| Compound | Space group | Case | Theory | Remark | Formation energy [eV] |
|---|---|---|---|---|---|
| Al4Co2TaTi | #25 | neutral cobalt-on-tantalum antisite defect, relative to the pure elements, supercell of 32 atoms | MACE-MPA-0 (machine-learned potential) | - | -0.36 |
| In7Ir3 | #229 | neutral interstitial indium, 40-atom host supercell, Ir-rich regime | r2SCAN+rVV10 | doubtful | 1.84 |
| HgS2Zn | #6 | neutral sulfur vacancy (site 6 of 6), relative to the pure elements, supercell of 24 atoms | r2SCAN | doubtful | 1.90 |
| As2NiSrV | #119 | neutral hydrogen interstitial, relative to the pure elements, supercell of 25 atoms | PET-OMat-S (machine-learned potential) | - | 0.32 |